DFT results

| Formula | Symmetry | System | Theory | Remark | Result |
|---|---|---|---|---|---|
| cyclo[CH2CH2CH2CH2CH]* → cyclo[CH2CH2CH2CHCH]* + H* on Mo(111) | - | - | optB88-vdW//rev-vdW-DF2 | not checked against measurements | ΔE_rxn (species adsorbed separately) -0.53 eV |
| gaseous Si(OH)3(SiCl2(CH2CH2CH3)) | - | - | ωB97X-D3(BJ) | - | dipole moment 1.47 D |
| hydroxylated monoclinic ZrO2(-111) with 4.5 bridging OH/nm² | - | reaction (O)2Zr(C5H5)(NMe2)* + H2O → (O)2Zr(C5H5)(OH)* + HNMe2 (co-reactant's ligand exchange; following O-H* + ZrCp(NMe2)3 → O-Zr(C5H5)(NMe2)2* + HNMe2 and then O-H* + O-Zr(C5H5)(NMe2)2* → (O)2Zr(C5H5)(NMe2)* + HNMe2; the grafted Zr is bonded to three O of the surface), surface supercell of 1.33 nm² | r2SCAN+rVV10 | - | formed Zr-O bond length in the final state (FS) 2.08 Å; formed H-O bond length in the final state (FS) 0.96 Å |
| gas-phase dissociative ionization e⁻ + RuCpCl(CO)2 → RuCpCl(CO) + CO⁺ + 2 e⁻ | - | - | ωB97M-V//ωB97X-D3(BJ) | not checked against measurements | 0 K thermochemical limit for the reaction 15.66 eV |
| m-HfO2 | - | Nb at the Hf position complexed with Si at the Hf position (NbHf–SiHf), charge +1, C1 symmetry, local vibrational mode: the 2nd highest of 2, mainly a stretch of O-Si | r2SCAN | may lie within the host's longitudinal optical band | mode kinetic energy fraction on O at 1.66 Å from the defect's Si 0.59; fraction of the mode's kinetic energy localized on the defect's Si atom 0.24; mode kinetic energy fraction on O at 1.72 Å from the defect's Si 0.05 |
| substitutional nitrogen impurity (N_O) in an amorphous oxide of In and Ga in the atomic ratio 1:1 | - | parent site O, CN = 4: Ga 2.02 Å, In 2.09 Å, In 2.17 Å, In 2.33 Å, Fermi level: CBM, references: ½N2, ½O2 | HSE06 | a learned potential made the glass; not checked against measurements, and a related check on crystals missed; one site in one model | formation energy in charge state +1 6.01 eV; formation energy in charge state -1 3.08 eV |
| second intermediate in the aqueous cleavage of the Ge-O bond of Ge(OH)3-OSi(OH)3 (a cluster model of SiGe's oxide) by HF | - | 3 further explicit waters, etchant at 1 mol/L, associative path; at this point: adduct | ωB97M-V/SMD//B3LYP-D4 | - | WBI(Ge–O_leaving) 0.36; IAO-derived charge of the germanium center 1.79 e; IAO-derived partial atomic charge on the O being displaced -0.86 e; new-bond Ge–F Wiberg index 0.53 |
| β-MoSi2 | P6222 | interstitial Cu, in the growth that favours it most, with chemical potentials relative to the elements of 0 eV for Cu | r2SCAN with HSE06 band edges | an unsure finite-size correction; a lower state may be missing; not checked against measurements | formation energy (charge +1, Fermi level at VBM) 3.58 eV; E_form (EF at midgap) 3.85 eV |
| zinc-blende InSb | F-43m | interstitial Zn, in the growth that favours it most, with chemical potentials relative to the elements of 0 eV for Zn | r2SCAN+rVV10 with HSE06 band edges + a hydrogenic model with r2SCAN's band mass | an unsure finite-size correction; a lower state may be missing; not checked against measurements | formation energy (charge +1, Fermi level at VBM) 1.23 eV; formation energy (charge 0, Fermi level at VBM) 1.58 eV |
| polar orthorhombic (Pca21) ZrO2 with Lu on 12.5% of the cation sites and compensating vacancies on 3.12% of the O sites | - | stress-free, one quasi-random Zr28Lu4O62 cell, single domain, axis 1 the long one and 3 along the polarization as counted from fluorite | r2SCAN | not checked against measurements; functionals disagree widely | piezoelectric coefficient e33 -0.39 C m⁻² |
| gas-phase electron-impact dissociative ionization PdI2 + e⁻ → I⁺ + PdI + 2e⁻ | - | - | B2GP-PLYP-D3(BJ)//ωB97X-D3(BJ) | not checked against measurements; includes a large, rough spin-orbit shift | 0 K thermochemical limit for the reaction 12.16 eV |
| amorphous H12Si108 (a-Si:H, 10 at.% H) | - | one HCl molecule, energetically preferred site in one glass model, centered 2.52 Å from the nearest atom of the unperturbed network, closest approach Cl–H at 2.56 Å | r2SCAN+rVV10 | not checked against measurements; a learned potential made the glass; for the intact gas, which may also react with the glass | binding energy of the dissolved species in the host (free gas as zero, negative if bound) -0.40 eV; zero-point vibrational energy (ZPVE) correction to the solution energy 0.02 eV |
| aqueous cleavage of the Hf-O bond of Hf(OH)3-OTi(OH)3 (a cluster model of doped or mixed HfO2) by HCl | - | 3 more waters included explicitly, 1 mol dm⁻³ etchant with its components already associated, metal first takes up the new ligand | LC-ωPBE-D3(BJ)/SMD//B3LYP-D4 | this method missed its lab check; includes the metal's uptake of water; the metal may hold too few waters; forms with a further bridge, which can be much lower, were left out | complexation free energy at 25 °C (reactant complex minus separated reactants) -89.4 kJ mol⁻¹; activation free energy from the separated reactants to the first transition state (Hf–Cl bond formation) at 25 °C -50.4 kJ mol⁻¹; Gibbs free energy of the first intermediate (bond intact, new non-water ligand on the metal) relative to the separated reactants at 25 °C -88.0 kJ mol⁻¹; ΔG of TS2 vs. separated reactants (H transfer, 25 °C) -43.9 kJ mol⁻¹; ΔG of the second intermediate vs. separated reactants (bond intact, new ligand other than H2O on the metal, 25 °C) -65.3 kJ mol⁻¹; free energy at 25 °C of the third activated complex (cleavage of the Hf-O bond) with the separated reactants taken as zero -11.3 kJ mol⁻¹ |
| CN on HfN(100) with mixed Hf/N termination | - | A = 1.03 nm² | r2SCAN+rVV10//rev-vdW-DF2 | not checked against measurements | average formation energy ΔE_form per adsorbed species at 8.8 adsorbates/nm², with gaseous CH4, NH3 and H2 as references 2.25 eV; average formation energy ΔE_form per adsorbed species at 11.7 adsorbates/nm², with gaseous CH4, NH3 and H2 as references 2.86 eV |
| nitrogen substituting for oxygen in amorphous indium gallium zinc oxide (In:Ga:Zn = 4:2:3) | - | fourfold-coordinated O site, originally 1.88 Å from Ga, 2.05 and 2.06 Å from two Zn, 2.41 Å from In, Fermi level at the bottom of the conduction band, ½N2 and ½O2 as references | r2SCAN | a learned potential made the glass; not checked against measurements, and a related check on crystals missed; one site in one model | formation energy in charge state +1 5.49 eV; formation energy in charge state -1 3.51 eV |
| CH3C(CH2)CH3* dissociation to CH3C(CH2)CH2* + H* on the NiAl(110) surface exposing both Al and Ni | - | - | rev-vdW-DF2 | not checked against measurements | ΔE_rxn (species adsorbed separately) 0.28 eV |
| amorphous SiO2 surface bearing 4.1 OH groups per nm² | - | MoO2Cl2 adsorbed on a full inhibitor layer of tris(dimethylamino)(methyl)silane (bound by SiMe(NMe2)3 + H* → SiC5H15N2* + C2H7N; 1.4 per nm²), less one molecule per cell,, A = 1.45 nm², P = 10 Pa | transition-state theory on optB88-vdW//r2SCAN+rVV10 | not checked against measurements; one patch of a glass that a learned potential made; the slab has a lower form; with estimated vibrations | log10 of the equilibrium fractional coverage by the intact molecule at 400 °C, ignoring reactions -7.4 |
| diamond(100)(2×1) + 2.0 F/nm², adsorbed on the bare symmetric-dimer surface | - | cell area 1.01 nm² | RPBE//r2SCAN+rVV10 | r2SCAN+rVV10 missed its lab check on level shifts; r2SCAN+rVV10's magnetism here may be an artefact | shift of the vacuum level from the unmodified surface, relative to the potential deep in the slab 0.24 eV |
| gaseous PbI3 | - | name: lead triiodide | ωB97M-V without VV10//ωB97X-D3(BJ) | - | dipole moment 1.58 D |
| Cl-loss channel forming LaCl2(PH3)⁻ in DEA to gaseous LaCl3(PH3) | - | - | PBE0-D3(BJ)//ωB97X-D3(BJ) | not checked against measurements; a ground state's spin is unsure | 0 K thermochemical limit for the reaction 4.28 eV |
| gaseous HfCl3(SMe) | - | name: trichloro(methanethiolato)hafnium | CCSD(T)//ωB97X-D3(BJ) | not checked against measurements | first vertical ionization energy 9.87 eV; adiabatic IE 9.30 eV; electron affinity (vertical) 0.42 eV; electron affinity (adiabatic) 1.01 eV; first VDE of the corresponding monoanion 1.84 eV |
| amorphous Si3N4 with 4.3 NH2 and 4.3 NH per 100 Å² of surface | - | reaction Ru(tmm)(CO)3 → Ru(tmm)(CO)2* + CO (Ru(tmm)(CO)3 = tricarbonyl(trimethylenemethane)ruthenium) at a full inhibitor layer of butanoic acid (bound by nPrCOOH + NH2* → C4H7O2* + NH3; 4.3 per nm²), A = 1.16 nm², P = 10 Pa | transition-state theory on rev-vdW-DF2//r2SCAN+rVV10 | not checked against measurements; from a constrained structure, not a true saddle; its edge-sharing tetrahedra may be unusually reactive; one patch of a glass that a learned potential made; the final products' energy is unknown; the slab has a lower form; with estimated vibrations | log10(r_net / s⁻¹) per site at 150 °C, competing reactions neglected -39.1; log10(r_net / s⁻¹) per site at 250 °C, competing reactions neglected -31.7; log10(r_net / s⁻¹) per site at 350 °C, competing reactions neglected -26.6 |
| Ge-O bond breaking by H3PO4(aq) in a cluster model of germanium (GeH(GeH3)2-OH) | - | 3 additional explicit water molecules, 1 M etchant, associative mechanism | r2SCAN-D4/SMD//B3LYP-D4 | this method missed its lab check | complexation free energy at 25 °C (reactant complex minus separated reactants) 9.3 kJ mol⁻¹; G_rel of the intermediate (adduct, 25 °C, separated reactants as reference) 12.6 kJ mol⁻¹; Gibbs free energy of the product complex relative to the separated reactants at 25 °C -7.8 kJ mol⁻¹ |
| the Σ57 (445)[1-10] symmetric tilt grain boundary in CsCl-type IrAl | - | - | PBEsol + Landauer transport | the same calculation in r2SCAN missed its lab check on pure metals' clean boundaries; may not be converged | area-specific resistance 7.15 fΩ m²; mean reflection coefficient for electrons 70.0 %; Landauer conductance divided by cross-sectional area 0.09785 ×10¹⁵ S/m² |